Compound & Functional & Interfacial energy σ [J/m^2] \\
\hline
SiGe(001) contacted by Y$_{3}$Si$_{5}$ & r2SCAN meta-GGA & 0.66 \\
6H-SiC(000$\bar{1}$) contacted by MgGa$_{2}$ & r2SCAN meta-GGA & 1.36 \\
Ti3SiC2 on 4H-SiC(000-1) & r2SCAN meta-GGA & 0.57 \\
GaN(0001) contacted by LaIr$_{5}$ & r2SCAN meta-GGA & 0.21 \\
ScRh on 3C-SiC(110) & r2SCAN meta-GGA & 1.38 \\
Si(001) contacted by YCu$_{2}$ & r2SCAN meta-GGA & -0.59 \\
ZnO(0001) contacted by ZrCo$_{2}$ & r2SCAN meta-GGA & -2.97 \\
Si(001) contacted by Lu$_{5}$Si$_{3}$, with segregated Er & r2SCAN meta-GGA & 0.64 \\